NO adsorbed on Al/Ni-terminated NiAl(110) | RPBE//rev-vdW-DF2 (remark: the same calculation in rev-vdW-DF2 missed its lab check) | adsorption energy (negative if bound) -1.06 eV | formation energy (against NH3(g), H2O(g) and H2(g)) 3.04 eV
HBr on a (2×1)-O overlayer at threefold hollows on W(110), θ_O = 1/2 ML, intact molecule, surface coverage 0.88 nm^-2 | vdW-DF2 (remark: not checked against measurements; at best metastable, as a reacted form is lower in r2SCAN+rVV10) | adsorption energy (negative if bound) -0.27 eV
cyclo[C(CH2)CHCHCHCH] adsorbed on Ni-terminated δ-Ni2Si(100) (axes b < a < c) | optB88-vdW//rev-vdW-DF2 (remark: the same calculation in rev-vdW-DF2 missed its lab check) | adsorption energy (negative if bound) -2.58 eV | formation energy (against CH4(g) and H2(g)) 5.18 eV
SiCl3CH3* on Ni(111) | RPBE//rev-vdW-DF2 (remark: the same calculation in rev-vdW-DF2 missed its lab check) | adsorption energy (negative if bound) 0.37 eV | formation energy (against CH4(g), SiH4(g), HCl(g) and H2(g)) -1.59 eV
SiMeCl3 adsorbed on Si0.5Ge0.5(100)-(2×1), with one H on each dimer atom, intact molecule, surface coverage 0.82 nm^-2 | r2SCAN+rVV10 (remark: not checked against measurements; one random arrangement of the alloy) | adsorption energy (negative if bound) -0.33 eV
CH3CH(CH3)CH3 adsorbed on Al/Sc-terminated Al3Sc(111) | optB88-vdW//rev-vdW-DF2 (remark: the same calculation in rev-vdW-DF2 missed its lab check) | adsorption energy (negative if bound) -0.52 eV | formation energy (against CH4(g) and H2(g)) 1.38 eV
Si-terminated TiSi(210) (lattice constants b < c < a) with adsorbed TiBr3 | r2SCAN+rVV10//rev-vdW-DF2 (remark: the same calculation in rev-vdW-DF2 missed its lab check) | adsorption energy (negative if bound) -3.28 eV | formation energy (against Ti(s), HBr(g) and H2(g)) -6.41 eV
SiH4 precursor or reactant on an unpassivated cubic TaN (100) surface, distorted, intact molecule, surface coverage 0.65 nm^-2 | RPBE (remark: the same calculation in r2SCAN+rVV10 missed its lab check; distant slab atoms move, so it may depend on the cell's size; the thin slab distorts; the surface is metastable, as it has a lower form; at best metastable, as a reacted form is lower in r2SCAN+rVV10) | adsorption energy (negative if bound) -0.26 eV
HF adsorbed on hydroxylated anatase TiO2(001) with 4.7 × 10¹⁴ terminal OH per cm², intact molecule, surface coverage 0.78 nm^-2 | r2SCAN+rVV10 (remark: not checked against measurements; the real surface's reconstruction is left out; at best metastable, as a reacted form is lower in r2SCAN+rVV10) | adsorption energy (negative if bound) -0.69 eV
NbI5 adsorbed on the Si-terminated NbSi2(10-12) surface | r2SCAN+rVV10//rev-vdW-DF2 (remark: the same calculation in rev-vdW-DF2 missed its lab check; some starts fell apart, so it may be short-lived) | adsorption energy (negative if bound) -3.62 eV | formation energy (against Nb(s), HI(g) and H2(g)) -7.14 eV
ZrCl4/hydroxylated m-HfO2(-111), OH density 2.3 nm⁻² terminal and 2.3 nm⁻² bridging, intact molecule, surface coverage 0.76 nm^-2 | RPBE-D3//r2SCAN+rVV10 (remark: not checked against measurements; at best metastable, as a reacted form is lower in r2SCAN+rVV10; a bond of the surface opens) | adsorption energy (negative if bound) -2.01 eV
CoCp(CO)2 adsorbed on fluorinated wurtzite ZnO(10-10), with 11.9 F per nm², intact molecule, surface coverage 0.75 nm^-2 | ωB97M-V//r2SCAN+rVV10 (remark: not checked against measurements; the surface is metastable, as it has a lower form; a bond of the surface opens) | adsorption energy (negative if bound) -1.28 eV
N2H4 adsorbed on amorphous SiO2 with 4.1 OH per nm², coverage 0.69 per nm², intact | rev-vdW-DF2//r2SCAN+rVV10 (remark: the same calculation in r2SCAN+rVV10 missed its lab check; one small patch, and a learned potential made the glass; the surface is metastable, as it has a lower form) | adsorption energy (negative if bound) -1.10 eV
HNEt2 adsorbed on bare α-Al2O3(0001), intact molecule, surface coverage 0.73 nm^-2 | ωB97M-V//r2SCAN+rVV10 | adsorption energy (negative if bound) -2.34 eV
octafluorocyclobutane adsorbed on Si(100)-(2×1), with one Cl on each dimer atom, intact molecule, surface coverage 0.85 nm^-2 | HSE06-D3//r2SCAN+rVV10 (remark: not checked against measurements) | adsorption energy (negative if bound) -0.19 eV
adsorbed CH4 on Ni–Si-terminated NiSi(010) (lattice constants ordered b < a < c) | rev-vdW-DF2 (remark: this method missed its lab check) | adsorption energy (negative if bound) -0.12 eV
Mo(CO)6 adsorbed on Si-terminated tetragonal MoSi2(112) | optB88-vdW//rev-vdW-DF2 (remark: the same calculation in rev-vdW-DF2 missed its lab check; some starts fell apart, so it may be short-lived) | adsorption energy (negative if bound) -0.64 eV | formation energy (against Mo(s), CH4(g), H2O(g) and H2(g)) 10.09 eV
AlHI2 adsorbate on the Al/Ir-terminated IrAl(110) facet | r2SCAN+rVV10//rev-vdW-DF2 (remark: the same calculation in rev-vdW-DF2 missed its lab check; a bond is so stretched that an adsorbate may be little more than its pieces; some starts fell apart, so it may be short-lived) | adsorption energy (negative if bound) -3.69 eV | formation energy (against Al(s), HI(g) and H2(g)) -5.14 eV
O2 adsorbed on the clean TiN(100) surface, intact molecule, surface coverage 0.86 nm^-2 | vdW-DF2 (remark: the same calculation in r2SCAN+rVV10 missed its lab check) | adsorption energy (negative if bound) -3.30 eV
HfI4 adsorbed on Ru(0001), with a quarter layer of O in hcp hollows (2×2), coverage 0.99 per nm², intact | rev-vdW-DF2 (remark: not checked against measurements; partly dissociated, with a bond stretched by over 18%; a bond of the surface opens) | adsorption energy (negative if bound) -4.20 eV
TiCl4 on GaN(0001), top Ga atoms three-quarters OH-terminated and one-quarter H2O-terminated, intact molecule, surface coverage 0.95 nm^-2 | RPA@PBEsol//r2SCAN+rVV10 (remark: not checked against measurements; partly dissociated, with a bond stretched by over 18%; the slab has an unscreened polarization field; the surface is metastable, as it has a lower form; a bond of the surface opens) | adsorption energy (negative if bound) -1.10 eV
SiMe3F adsorbed on bare Ge(100), with buckled dimers (p(2×2)), intact molecule, surface coverage 0.78 nm^-2 | HSE06-D3//r2SCAN+rVV10 (remark: the same calculation in r2SCAN+rVV10 missed its lab check) | adsorption energy (negative if bound) -0.66 eV
HNMe2 adsorbed on Mo(110), with half a layer of O in threefold hollows (2×1), coverage 0.89 per nm², intact | r2SCAN+rVV10 (remark: not checked against measurements) | adsorption energy (negative if bound) -1.42 eV
Ti(NMe2)4 adsorbed on 4H-SiC(0001), with one OH on each top Si atom, coverage 1.02 per nm², intact | r2SCAN+rVV10 (remark: not checked against measurements; an idealized termination) | adsorption energy (negative if bound) -0.74 eV
Ir(CH2CHCH2)3 adsorbed on CH3C-precovered Ir(111) with 3.7 CH3C per nm², A = 1.61 nm² | RPBE//rev-vdW-DF2 (remark: the same calculation in rev-vdW-DF2 missed its lab check on clean surfaces) | adsorption energy (negative if bound) 0.98 eV
PF3 adsorbed on Rh(111) precovered with 4.0 I per nm², 1.01 nm² cell | optB88-vdW//rev-vdW-DF2 (remark: the same calculation in rev-vdW-DF2 missed its lab check on clean surfaces) | adsorption energy (negative if bound) -1.74 eV | change in adsorption energy from the clean surface (positive if weaker) 0.07 eV
adsorption structure of O3 on bare, non-hydroxylated β-Si3N4(0001), intact molecule, surface coverage 0.67 nm^-2 | r2SCAN+rVV10 (remark: not checked against measurements; the surface is metastable, as it has a lower form; at best metastable, as a reacted form is lower in r2SCAN+rVV10) | adsorption energy (negative if bound) -3.50 eV
MoO2Cl adsorbed on the Si-terminated Mo3Si(110) surface | r2SCAN+rVV10//rev-vdW-DF2 (remark: the same calculation in rev-vdW-DF2 missed its lab check) | adsorption energy (negative if bound) -4.52 eV | formation energy (against Mo(s), HCl(g), H2O(g) and H2(g)) -2.57 eV
HfCl4 on bare hex-La2O3(0001), intact molecule, surface coverage 0.83 nm^-2 | RPBE-D3//r2SCAN+rVV10 (remark: not checked against measurements) | adsorption energy (negative if bound) -2.16 eV
SiI4 adsorbed on Si-terminated ZrSi2(021) (axes c < a < b) | rev-vdW-DF2 (remark: this method missed its lab check; some starts fell apart, so it may be short-lived) | adsorption energy (negative if bound) -1.67 eV | formation energy (against HI(g), SiH4(g) and H2(g)) -4.33 eV
HF adsorbed on bare α-MoO3(010), coverage 0.77 per nm², intact | RPBE-D3//r2SCAN+rVV10 (remark: not checked against measurements) | adsorption energy (negative if bound) -0.13 eV
SiH4 adsorbed on zinc-blende ZnS(110), with one H2S for each top Zn, a third of them split into SH and H, intact molecule, surface coverage 0.82 nm^-2 | RPBE-D3//r2SCAN+rVV10 (remark: not checked against measurements; the surface is metastable, as it has a lower form) | adsorption energy (negative if bound) -0.24 eV